| formula | system | theory | remark | result |
|---|---|---|---|---|
| silylation channel of the gas-phase InCl3 + SiH2Cl2 reaction leading to In(SiHCl2)Cl2 + HCl | - | CCSD(T)//ωB97X-D3(BJ) | not checked against measurements; its basis overbinds saddles with such heavy atoms, so the barrier is probably too low | enthalpy barrier at 298 K with respect to the free reactants on the singlet potential energy surface 154.6 kJ/mol |
| gas-phase reaction ZnH2 → Zn + H2 | - | r²SCAN-D4//PBE0-D3(BJ) | not checked against measurements | enthalpy of activation, ΔH‡, at T = 298 K for one step 303.7 kJ/mol |
| the gas-phase reaction Hf(CH3O)3Cp + SiH(NH2)3 → HfH(CH3O)2Cp + Si(NH2)3(OCH3) | second reactant: a molecular model of a hydride on nitride; surface modeled: silicon nitride | PW6B95-D3(BJ)//ωB97X-D3(BJ) | not checked against measurements; the saddle lies below the separated products; another of the model's groups binds in the highest saddle, which may lie too low | enthalpy barrier at 298 K with respect to the free reactants on the singlet potential energy surface -14.8 kJ/mol |
| gas-phase reaction MoO2Br2 + cyclo[OSiH2OSiH2OSiH2OSiH2] → MoO2(OSiH2OSiH2OSiH2OSiH2Br)Br | second reactant: a molecular model of a siloxane ring of four Si; surface modeled: silica | PBE0-D3(BJ)//ωB97X-D3(BJ) | not checked against measurements | enthalpy barrier at 298 K with respect to the free reactants on the singlet potential energy surface 82.9 kJ/mol |
| the gas-phase reaction GeMe3Et → GeHMe3 + C2H4 | - | ωB97M(2)//PBE0-D3(BJ) | not checked against measurements | enthalpy of activation, ΔH‡, at T = 298 K for one step 402.5 kJ/mol |
| gas-phase silylation Al(CH3CH(CH3)O)(CH3)2 + Si2H6 → Al(SiH3)(CH3)2 + SiH3OCH(CH3)2 | - | PBE0-D3(BJ)//ωB97X-D3(BJ) | not checked against measurements; the saddle lies below the separated products | enthalpy barrier at 298 K with respect to the free reactants on the singlet potential energy surface 28.0 kJ/mol |
| gas-phase reaction Zr(nPr)(NMe2)3 → ZrH(NMe2)3 + propene | - | ωB97M-V//PBE0-D3(BJ) | not checked against measurements | enthalpy of activation, ΔH‡, at T = 298 K for one step 127.6 kJ/mol; single-step barrier height in Gibbs free energy at 298 K and 1 bar 131 kJ/mol; single-step barrier height in Gibbs free energy at 500 K and 1 bar 132 kJ/mol; single-step barrier height in Gibbs free energy at 700 K and 1 bar 134 kJ/mol |
| gas-phase reaction MoO2Br2 + C6H5OH → MoO(OC6H5)(OH)Br2 | second reactant: a molecular model of a phenolic hydroxyl; surface modeled: an oxidised carbon mask, or a resist | ωB97M-V//ωB97X-D3(BJ) | not checked against measurements | enthalpy barrier at 298 K with respect to the free reactants on the singlet potential energy surface 76.7 kJ/mol |
| gas-phase reaction TiHBr3 → TiBr2 + HBr | - | ωB97M-V//PBE0-D3(BJ) | not checked against measurements; the functionals disagree widely; spin-contaminated; the products need a change of spin | enthalpy of activation, ΔH‡, at T = 298 K for one step 188.1 kJ/mol; single-step barrier height in Gibbs free energy at 298 K and 1 bar 180 kJ/mol; single-step barrier height in Gibbs free energy at 500 K and 1 bar 176 kJ/mol; single-step barrier height in Gibbs free energy at 700 K and 1 bar 172 kJ/mol |
| gas-phase reaction BiH3 + H2O → BiH2(OH) + H2 | - | ωB97M-V//PBE0-D3(BJ) | not checked against measurements; the barrier from the reactants' complex may be much higher | single-step enthalpy barrier at 298 K from separated reactants 156.5 kJ/mol; G_TS − ΣG(separated reactants) at 298 K and 1 bar, one step 195 kJ/mol; G_TS − ΣG(separated reactants) at 500 K and 1 bar, one step 222 kJ/mol; G_TS − ΣG(separated reactants) at 700 K and 1 bar, one step 247 kJ/mol |
| gas-phase reaction GeH3(iPr) → GeH2 + C3H8 | - | PBE0-D3(BJ) | the same calculation in ωB97M-V missed its lab check | enthalpy of activation, ΔH‡, at T = 298 K for one step 237.8 kJ/mol; ΔS‡ (298 K, 1 bar), one step 9 J/(mol K) |
| gas-phase reaction Rh(acac)(cod) → Rh(CH3)(cod) + CH3C(O)CHCO | acac: acetylacetonate, cod: 1,5-cyclooctadiene | rev-vdW-DF2//PBE0-D3(BJ) | the same calculation in ωB97M-V missed its lab check on main-group barriers; the saddle lies below the separated products; a bond opens before this saddle, over an unknown barrier | ΔH‡ at 298 K for one step 146.6 kJ/mol |
| gas-phase silylation Ni(tmeda)Cl2 + Si2H6 → Ni(tmeda)(SiH3)Cl + SiH3Cl | tmeda: tetramethylethylenediamine | r²SCAN-D4//ωB97X-D3(BJ) | not checked against measurements | enthalpy barrier at 298 K with respect to the free reactants on the singlet potential energy surface 74.1 kJ/mol |
| gas-phase reaction Hf(OtBu)4 + H2O → Hf(OH)(OtBu)3 + tBuOH | - | ωB97M(2)//PBE0-D3(BJ) | not checked against measurements; the saddle lies below the separated products; the reactants first form a complex; the barrier from the reactants' complex may be much higher | single-step enthalpy barrier at 298 K from separated reactants -11.7 kJ/mol |
| gas-phase reaction SeH(NEtMe) → SeH(NHMe) + C2H4 | - | PBE0-D3(BJ) | not checked against measurements | enthalpy of activation, ΔH‡, at T = 298 K for one step 258.5 kJ/mol; ΔS‡ (298 K, 1 bar), one step 1 J/(mol K) |
| ligand redistribution AlH(CH3)2(g) + SiH2I2(g) → AlH(CH3)I(g) + SiH2ICH3(g) | - | r²SCAN-D4//ωB97X-D3(BJ) | not checked against measurements | enthalpy barrier at 298 K with respect to the free reactants on the singlet potential energy surface 64.7 kJ/mol |